DFT results

Calculations on an In atom (bonded to 6 O; to 5 O without the defect; 3.85 Å from the defect) at interstitial H (charge +1; as a hydroxyl; nearest metals In at 2.3 Å, In at 2.6 Å, In at 2.7 Å, In at 2.9 Å and In at 3.3 Å) in non-crystalline In–Ga–Zn oxide with [In]:[Ga]:[Zn] = 3:1:1 with r2SCAN (remark: such values missed their lab check, which had only other elements; a learned potential made the glass; includes a lasting rearrangement of the glass) yield a ¹¹⁵In NMR quadrupolar coupling parameter C_Q of -197 MHz and an electric field gradient asymmetry parameter of 0.79.
Calculations on an In atom (with a share of the trapped electrons; neighbours O at 2.04, 2.29, 2.41 and 2.55 Å; nearest metal In at 2.98 Å; 2.51 Å from the defect) at interstitial H (charge -1; as a hydroxyl; nearest metals In at 2.5 Å, In at 2.6 Å, In at 2.7 Å, In at 2.7 Å and In at 3.0 Å) in non-crystalline In–Ga–Zn oxide with [In]:[Ga]:[Zn] = 10:1:1 with HSE06 on r2SCAN geometries (remark: such values missed their lab check, which had only other elements; a learned potential made the glass; it may ionize in a larger cell; metals trap two of the electrons, and in HSE06 such forms are almost never as stable as charge +1; includes a lasting rearrangement of the glass) yield a ¹¹⁵In NMR quadrupolar coupling parameter C_Q of -546 MHz and an electric field gradient asymmetry parameter of 0.21.
With r2SCAN, we obtain for an In atom (bonded to 5 O; 2.82 Å from the defect) at interstitial H (charge +1; as a hydroxyl; nearest metals In at 2.6 Å, In at 2.7 Å, In at 2.8 Å, In at 2.9 Å and In at 3.1 Å) in amorphous In-Zn oxide (In:Zn = 5:1) (remark: such values missed their lab check, which had only other elements; a learned potential made the glass) a ¹¹⁵In NMR quadrupolar coupling parameter C_Q of 237 MHz and an electric field gradient asymmetry parameter of 0.58.
With LAK on r2SCAN geometries, we obtain for an In atom (bonded to 6 O; 3.95 Å from the defect) at an O vacancy holding one H (charge -1; as H on metal; the missing O was bonded to 3 In; nearest metals In at 1.7 Å, In at 1.9 Å, In at 2.2 Å, In at 3.3 Å and In at 3.7 Å) in amorphous ternary oxide containing indium and zinc in a mole ratio of 2 to 1 (remark: such values missed their lab check, which had only other elements; a learned potential made the glass; it may ionize in a larger cell; metals trap two of the electrons, and in HSE06 such forms are almost never as stable as charge +1; the sign means little, as η is near 1) a ¹¹⁵In NMR quadrupolar coupling parameter C_Q of 104 MHz.
Calculations on an In atom (bonded to 6 O; 2.18 Å from the defect) at an O vacancy holding one H (charge +1; as H on metal; the missing O was bonded to 2 In and 2 Zn; nearest metals Zn at 1.9 Å, In at 2.1 Å, In at 2.2 Å, Zn at 2.7 Å and Zn at 3.4 Å) in amorphous In-Zn oxide (In:Zn = 1:2) with LAK on r2SCAN geometries (remark: such values missed their lab check, which had only other elements; a learned potential made the glass; includes a lasting rearrangement of the glass) yield a ¹¹⁵In NMR quadrupolar coupling parameter C_Q of 167 MHz.
Calculations on an In atom (bonded to 6 O at 2.10 to 2.42 Å) in amorphous ternary oxide containing indium and gallium in a mole ratio of 2 to 1 (defect-free, quenched sample 5) with r2SCAN (remark: such values missed their lab check, which had only other elements; a learned potential made the glass) yield a ¹¹⁵In NMR quadrupolar coupling parameter C_Q of 193 MHz and an electric field gradient asymmetry parameter of 0.59.
Calculations on an In atom (bonded to 5 O at 2.09 to 2.21 Å) in amorphous InGaZnO4 generated with a cooling rate of 3 K/ps (defect-free, quenched sample 6) with r2SCAN (remark: such values missed their lab check, which had only other elements; a learned potential made the glass) yield a ¹¹⁵In NMR quadrupolar coupling parameter C_Q of -244 MHz and an electric field gradient asymmetry parameter of 0.34.
Calculations on an In atom (with a share of the trapped electrons; neighbours O at 2.16, 2.19 and 2.28 Å; nearest metal In at 2.95 Å; 2.47 Å from the defect) at interstitial H (charge -1; as a hydroxyl; nearest metals Zn at 2.4 Å, In at 2.5 Å, In at 2.5 Å, Ga at 2.7 Å and Ga at 2.7 Å) in non-crystalline In–Ga–Zn oxide with [In]:[Ga]:[Zn] = 2:3:1 with HSE06 on r2SCAN geometries (remark: such values missed their lab check, which had only other elements; a learned potential made the glass; metals trap two of the electrons, and in HSE06 such forms are almost never as stable as charge +1) yield a ¹¹⁵In NMR quadrupolar coupling parameter C_Q of -329 MHz and an electric field gradient asymmetry parameter of 0.60.
With r2SCAN, we obtain for an In atom (bonded to 6 O; to 5 O without the defect; 2.91 Å from the defect) at interstitial H (charge -1; as a hydroxyl; nearest metals Ga at 2.6 Å, In at 2.7 Å, In at 2.9 Å, In at 2.9 Å and Ga at 2.9 Å) in amorphous In-Ga oxide (In:Ga = 1:1) (remark: such values missed their lab check, which had only other elements; a learned potential made the glass; metals trap two of the electrons, and in HSE06 such forms are almost never as stable as charge +1) a ¹¹⁵In NMR quadrupolar coupling parameter C_Q of 309 MHz and an electric field gradient asymmetry parameter of 0.89.
With r2SCAN, we obtain for an In atom (bonded to 5 O at 2.06 to 2.20 Å) in amorphous In-Ga-Zn oxide (In:Ga:Zn = 4:1:1) (defect-free, quenched sample 7) (remark: such values missed their lab check, which had only other elements; a learned potential made the glass) a ¹¹⁵In NMR quadrupolar coupling parameter C_Q of 360 MHz and an electric field gradient asymmetry parameter of 0.34.
With LAK on r2SCAN geometries, we obtain for an In atom (bonded to 6 O; to 5 O without the defect; 2.55 Å from the defect) at interstitial H (charge +1; as a hydroxyl; nearest metals Ga at 2.2 Å, In at 2.6 Å, In at 3.0 Å, Ga at 3.1 Å and In at 3.2 Å) in amorphous ternary oxide containing indium and gallium in a mole ratio of 3 to 1 (remark: such values missed their lab check, which had only other elements; a learned potential made the glass) a ¹¹⁵In NMR quadrupolar coupling parameter C_Q of 155 MHz.
Calculations on an In atom (bonded to 6 O; 3.63 Å from the defect) at an O vacancy holding one H (charge +1; as H on metal; the missing O was bonded to 3 In and 1 Zn; nearest metals Zn at 1.9 Å, In at 2.1 Å, In at 2.2 Å, In at 2.8 Å and Zn at 3.0 Å) in amorphous In-Ga-Zn oxide (In:Ga:Zn = 5:1:3) with LAK on r2SCAN geometries (remark: such values missed their lab check, which had only other elements; a learned potential made the glass) yield a ¹¹⁵In NMR quadrupolar coupling parameter C_Q of -210 MHz.
With r2SCAN, we obtain for an In atom (bonded to 6 O at 2.10 to 2.33 Å) in In2O3 with an amorphous structure (defect-free, quenched sample 5) (remark: such values missed their lab check, which had only other elements; a learned potential made the glass) a ¹¹⁵In NMR quadrupolar coupling parameter C_Q of 197 MHz and an electric field gradient asymmetry parameter of 0.85.
Calculations on an In atom (bonded to 6 O at 2.07 to 2.29 Å) (the higher in coupling of 2 such) in non-crystalline In–Ga–Zn oxide with [In]:[Ga]:[Zn] = 3:2:1 (defect-free, quenched sample 5) with HSE06 on r2SCAN geometries (remark: such values missed their lab check, which had only other elements; a learned potential made the glass) yield a ¹¹⁵In NMR quadrupolar coupling parameter C_Q of -234 MHz.
With HSE06 on r2SCAN geometries, we obtain for an In atom (bonded to 4 O; to 5 O without the defect; 3.25 Å from the defect) at an O vacancy holding one H (charge -1; as H on metal; the missing O was bonded to 1 Ga and 2 Zn; nearest metals Zn at 1.4 Å, Ga at 1.8 Å, Zn at 2.0 Å, Zn at 3.4 Å and In at 3.6 Å) in non-crystalline In–Ga–Zn oxide with [In]:[Ga]:[Zn] = 1:1:4 (remark: such values missed their lab check, which had only other elements; a learned potential made the glass; it may ionize in a larger cell; metals trap two of the electrons, and in HSE06 such forms are almost never as stable as charge +1) a ¹¹⁵In NMR quadrupolar coupling parameter C_Q of 224 MHz.
Calculations on an In atom (bonded to 4 O at 1.99 to 2.10 Å) in amorphous In-Ga-Zn oxide (In:Ga:Zn = 2:1:2) (defect-free, quenched sample 7) with HSE06 on r2SCAN geometries (remark: such values missed their lab check, which had only other elements; a learned potential made the glass) yield a ¹¹⁵In NMR quadrupolar coupling parameter C_Q of -319 MHz.
Calculations on an In atom (bonded to 5 O; 3.69 Å from the defect) at an O vacancy holding one H (charge -1; as H on metal; the missing O was bonded to 2 In and 2 Ga; nearest metals In at 1.8 Å, Ga at 2.0 Å, In at 2.1 Å, Ga at 2.5 Å and Ga at 3.7 Å) in amorphous ternary oxide containing indium and gallium in a mole ratio of 1 to 2 with LAK on r2SCAN geometries (remark: such values missed their lab check, which had only other elements; a learned potential made the glass; metals trap two of the electrons, and in HSE06 such forms are almost never as stable as charge +1) yield a ¹¹⁵In NMR quadrupolar coupling parameter C_Q of 176 MHz.
With HSE06 on r2SCAN geometries, we obtain for an In atom (bonded to 6 O; 3.80 Å from the defect) at interstitial H (charge -1; as H on metal; nearest metals Zn at 1.6 Å, In at 1.9 Å, Zn at 2.2 Å, In at 3.2 Å and In at 3.2 Å) in amorphous In-Zn oxide (In:Zn = 1:1) (remark: such values missed their lab check, which had only other elements; a learned potential made the glass; usually not the lowest form at this charge) a ¹¹⁵In NMR quadrupolar coupling parameter C_Q of -75 MHz.
Calculations on an In atom (bonded to 6 O at 2.11 to 2.24 Å) in non-crystalline In–Ga–Zn oxide with [In]:[Ga]:[Zn] = 2:1:3 (defect-free, quenched sample 4) with HSE06 on r2SCAN geometries (remark: such values missed their lab check, which had only other elements; a learned potential made the glass) yield a ¹¹⁵In NMR quadrupolar coupling parameter C_Q of -155 MHz.
With r2SCAN, we obtain for an In atom (bonded to 5 O and 1 H; to 6 O without the defect; 1.86 Å from the defect) at an O vacancy holding one H (charge -1; as H on metal; the missing O was bonded to 1 In and 2 Ga; nearest metals Ga at 1.3 Å, Ga at 2.0 Å, In at 2.2 Å, Ga at 3.5 Å and Ga at 3.6 Å) in amorphous ternary oxide containing indium and gallium in a mole ratio of 1 to 5 (remark: such values missed their lab check, which had only other elements; a learned potential made the glass; metals trap two of the electrons, and in HSE06 such forms are almost never as stable as charge +1) a ¹¹⁵In NMR quadrupolar coupling parameter C_Q of 250 MHz and an electric field gradient asymmetry parameter of 0.73.